A neutral W antisite on the Al site (W_Al) (next to 8 Al and 4 W) in tetragonal WMoCuAl₅ (P4/mmm) (32-atom supercell) was studied in GGA-PBEsol, where its mean outward NN displacement Δr around the defect equals -0.002 angstrom and its maximum atomic displacement in the host lattice equals 0.020 angstrom.

Within r2SCAN+D3(BJ), a two-dimensional structure of monoclinic In₂SeS (Cm) (3-layer) is found to have a mean nearest-neighbour distance of 2.584 angstrom, a distance between the outermost atomic planes of 12.31 angstrom and a mean interlayer spacing ⟨d⟩ of 4.594 angstrom.

Within MACE-MPA-0 (machine-learned potential), cubic SmScCo₄ (F4̄3m) is found to have an average volume per atom of 14.8 A^3/atom.

Within HSE06@PBE, the (112̄0) face of rhombohedral Li₃AgPCl (R3m) (7.1 Å thin film) is found to have a VBM depth below vacuum of 4.97 eV.

The (100) face of orthorhombic Al₅P₄As (Imm2) (5.8 Å thin film) was studied in PBE+D3(BJ), where its VBM depth below vacuum equals 5.49 eV.

The (010) face of orthorhombic HfZr₂CN₂ (Immm) (6.9 Å thin film) was studied in GGA-PBE, where its surface energy per unit area equals 1.47 J/m².

The (010) face of monoclinic BaN₂ (C2/c) (8.7 Å thin film) was studied in r²SCAN, where its average DOS within approximately ±0.2 eV of the Fermi level equals 0.543 states/eV per atom.

The (101̄0) face of 2H-AlN (10.8 Å thin film) was studied in PBE+D3, where its CBM depth below vacuum equals 3.01 eV. As measured, AlN (wurtzite, P63mc) has an electron affinity of 1.9 eV (298 K).

tetragonal Ni₂Zn₂SbAs (P4mm) was studied in r²SCAN, where its average DOS within approximately ±0.4 eV of the Fermi level equals 0.374 states/eV per atom.

Within MACE-MPA-0 (machine-learned potential), Pt3NiSi4 (P21/m) is found to have an E_form of -0.64 eV/atom.

monoclinic InAlO₃ (C2/m) was studied in SevenNet-0+D3(BJ) (machine-learned potential) (remark: without LO-TO splitting), where its ω_max(Γ) equals 764 cm^-1.

Substitutional Bi on the Sn site (Bi_Sn) (site 2 of 2) in trigonal GeSi₂C₂Sn (P3m1) (with 16.7% bismuth) was studied in PBE+D3(BJ), where its average DOS within approximately ±0.4 eV of the Fermi level equals 0.128 states/eV per atom.

trigonal CdHg₂STe₂ (P3m1) was studied in Stillinger-Weber (force field), where its single-crystal elastic constant C44 equals 17.38 GPa, its Voigt-Reuss-Hill Poisson ratio ν_VRH equals 0.324, its longitudinal sound velocity v_l (polycrystalline) equals 3.151 km s⁻¹, its v_t (polycrystal) equals 1.608 km s⁻¹ and its Θ_D (elastic) equals 171.6 K.

rhombohedral SnZnSe₂ (R3m) was studied in LDA, where its lowest ω_opt(Γ) (< 0 if imaginary) equals 38.43 cm^-1.

Within GGA-PBEsol, orthorhombic InSe (Pnnm) is found to have a lattice constant a of 4.471 angstrom, a lattice parameter b of 11.05 angstrom, a c of 4.130 angstrom, a calculated density of 6.307 g/cm^3, a mean nearest-neighbour distance of 2.644 angstrom and a shortest interatomic distance d_min of 2.644 angstrom. Measurements on InSe (phase not stated) find a density of 5.55 g/cm³.

monoclinic AlVSe₄ (P2/m) was studied in LDA, where its net magnetization equals 0.00 μB per atom.

Substitutional Pb on the Sb site (Pb_Sb) in trigonal K₂Sb₂Al₂O₇ (P3̄m1) (on 1 of 4 sublattice sites) was studied in GGA-PBE, where its total magnetic moment per cell equals 1 Bohr magnetons and its maximum site-projected spin moment equals 0.168 Bohr magnetons.

Substitutional Sb on the Mo site (Sb_Mo) in trigonal NbMoCN (P3m1) (with 25% antimony) was studied in r²SCAN, where its average DOS within approximately ±0.4 eV of the Fermi level equals 0.418 states/eV per atom.

Within GGA-PBEsol, orthorhombic Hf₂NbTaTiC₅ (Imm2) is found to have an E_form of -0.86 eV/atom.

Within GGA-PBE, the (001) face of tetragonal CoCu₂ (I4/mmm) (5.5 Å thin film) is found to have a net magnetization of 0.55 μB per atom.

The (010) face of orthorhombic Ta₂NbCN₂ (Amm2) (18.2 Å thin film) was studied in LDA, where its average DOS within approximately ±0.2 eV of the Fermi level equals 0.395 states/eV per atom.

Within GGA-PBE, a sheet of B2PN (remark: doubtful: the cell and its end members may not have kept one structure) is found to have a mixing energy relative to isostructural BN and BP sheets of 403.2 meV/atom.

A two-dimensional structure of monoclinic Bi₂Sb₄Te₉ (Cm) (1L) was studied in r2SCAN+D3(BJ), where its CBM depth below vacuum equals 4.24 eV.

The (11-20) surface of TiNbCN (R3m) (9.2 Å film) was studied in r²SCAN (remark: doubtful), where its average DOS within approximately ±0.2 eV of the Fermi level equals 0.307 states/eV per atom.

The (010) face of monoclinic Si₂GeN₄ (P2₁/m) (7.4 Å thin film) was studied in HSE06@PBE, where its CBM depth below vacuum equals 4.31 eV.

cubic Mg₃Sc (Pm3̄m) was studied in r²SCAN (remark: doubtful: it includes the strain energy of another functional's geometry), where its E_form equals -0.04 eV/atom.

orthorhombic Zn₄Te₂SSe (Amm2) was studied in GGA-PBEsol, where its K_0 equals 59 GPa.

Within GGA-PBE, As substituting for O (next to 2 Rh and 1 Ru) in RuRhO4 (P21/c) (6.25% As) is found to have an average DOS within approximately ±0.4 eV of the Fermi level of 0.582 states/eV per atom.

Within GGA-PBE, the (10-10) surface of TaN (P-62m) (7.6 Å film) is found to have a workfunction of 4.30 eV. Experimentally, TaN (phase not stated) has a work function of 4.3 eV (film, approximate, gate metal).

Within GGA-PBEsol, the (100) face of monoclinic Mg₄ZnO₅ (C2/m) (17.2 Å thin film) is found to have a mean nearest-neighbour distance of 2.026 angstrom, a geometric slab thickness excluding atomic radii of 16.25 angstrom and a shortest interatomic distance d_min of 1.868 angstrom.

Within WC, rhombohedral Sn₂GeSi₅ (R3m) is found to have an average DOS within approximately ±0.4 eV of the Fermi level of 0.067 states/eV per atom.

The (112̄0) face of trigonal Pb₃C₂Ge (P3m1) (4.0 Å thin film) was studied in r²SCAN, where its VBM depth below vacuum equals 4.80 eV.